| Formula | Symmetry | Case | Functional | Remark | Surface energy [J/m²] | observed |
|---|---|---|---|---|---|---|
| trigonal aluminum tungsten oxide Al2WO6 | P-31m, no. 162 | (10-10) face, AlO2 termination above WO2 | r2SCAN | - | 1.8 | - |
| tetragonal calcium palladium fluoride CaPd2F11 | I4/mcm, no. 140 | (112) face, F termination above 2 F, 2 F and Pd | r2SCAN | The work function lies outside the usual range, so it may be wrong | 0.2 | - |
| tetragonal PtCu2Zn intermetallic | P4/mmm, no. 123 | (100) face, a half layer of CuZn termination above PtCu | r2SCAN | - | 1.9 | - |
| monoclinic CeKSiS4 | P21/m, no. 11 | (011) face, KS termination above S | r2SCAN+rVV10 | - | 0.3 | - |
| tetragonal manganese zinc nitride Mn7ZnN2 | P4/mmm, no. 123 | (101) face, a half layer of MnZn termination above Mn2N | r2SCAN | - | 1.8 | - |
| SmBr3 | Cmcm | (001) surface, ending in Br over SmBr | r2SCAN+rVV10 | - | 0.2 | - |
| tetragonal lanthanum palladium germanide LaPd2Ge2 | I4/mmm, no. 139 | (101) face, a half layer of La termination above Pd | r2SCAN | - | 1.3 | - |
| modified-fluorite RuO2 | - | (111) face, 3 O termination above O | r2SCAN | - | 1.5 | - |
| ZrCu4Ag | F-43m | (110) surface, ending in half a plane of Cu over ZrCu2Ag | r2SCAN | - | 1.9 | - |
| monoclinic potassium cobalt fluoride K3Co2F7 | C2, no. 5 | (010) face, K3Co2F7 termination above K3Co2F7 | r2SCAN+U | - | 0.5 | - |
| monoclinic tantalum molybdenum oxide Ta2MoO6 | C2/m, no. 12 | (310) face, Mo termination above O (out of TaO), O, O, Ta (out of TaO) and O | r2SCAN | - | 1.1 | - |
| orthorhombic ordered In0.2Al0.8Sb | Imm2, no. 44 | (110) face, a half layer of In termination above Sb | r2SCAN+rVV10 | - | 0.8 | - |
| 4H-ZnS | - | (21-30) face, a half layer of Zn2S2 termination above ZnS | r2SCAN | - | 0.7 | - |
| rhombohedral tin telluride Sn5Te6 | R-3m, no. 166 | (01-12) face, Sn termination above Te, Te, Te, Sn, Sn and Sn | r2SCAN+rVV10 | - | 0.4 | - |
| tetragonal barium aluminum germanide BaAl2Ge2 | I4/mmm, no. 139 | (101) face, Ge termination above Al | r2SCAN | - | 0.7 | - |
| orthorhombic V | Pmma, no. 51 | (110) face, a half layer of V termination above V | r2SCAN | - | 2.8 | V (bcc, Im-3m): mean surface energy = 2.5 J/m² |
| trigonal Ba3OS2 | P-3m1, no. 164 | (10-11) face, a half layer of O termination above Ba | r2SCAN+rVV10 | - | 0.6 | - |
| monoclinic AlCs3Ge2O7 | C2/c, no. 15 | (110) face, a half layer of Cs4O2 termination above Ge | r2SCAN | - | 0.4 | - |
| monoclinic calcium indium germanide Ca4InGe4 | C2/c, no. 15 | (30-1) face, Ca termination above Ge | r2SCAN | - | 0.7 | - |
| monoclinic barium copper nitride BaCuN | C2/c, no. 15 | (100) face, a half layer of Cu termination above Ba | r2SCAN | - | 1.0 | - |
| Chevrel-phase Mo6LaSe8 | - | (01-12) face, a half layer of Se termination above Mo | r2SCAN | - | 0.6 | - |
| orthorhombic VSb2O5 | Pnma, no. 62 | (010) face, O termination above Sb | r2SCAN+U | - | 0.3 | - |
| tetragonal barium rhodium germanide BaRh2Ge2 | I4/mmm, no. 139 | (001) face, a half layer of Ba termination above Ge | r2SCAN | - | 0.8 | - |
| Cu6Sn5 | C2/c | (132) surface, ending in Cu6Sn5 over Cu6Sn5 | r2SCAN | - | 0.8 | - |
| DySI | Pmmn | (001) surface, ending in I over Dy | r2SCAN+rVV10 | - | 0.1 | - |
| triclinic C9H11Cd2NO13 | P-1, no. 2 | (001) face, H termination above 2 H (out of H2O), a half layer of H, O (out of H2O), O, HO and Cd | r2SCAN+rVV10 | - | 0.5 | - |
| CaMn(CO3)2 | R-3 | (0001) surface, ending in half a plane of Mn over CO3 | r2SCAN+U | - | 0.9 | - |
| rhombohedral ordered In1.5Ga0.5O3 | R-3, no. 148 | (10-11) face, a half layer of Ga termination above O | r2SCAN | - | 1.9 | - |
| ScFeC2 | P4/nmm | (001) surface, ending in ScC over C | r2SCAN | - | 1.7 | - |
| tetragonal hafnium silicide Hf5Si4 | P41212, no. 92 | (100) face, Si termination above a half layer of Hf and Hf2Si | r2SCAN | - | 2.1 | - |
| hexagonal manganese germanide Mn5Ge3 | P63/mcm, no. 193 | (0001) face, a half layer of Mn termination above Mn3Ge3 | r2SCAN | - | 1.1 | - |
| hexagonal SrIn3 intermetallic | P63/mmc, no. 194 | (0001) face, SrIn3 termination above SrIn3 | r2SCAN | - | 0.6 | - |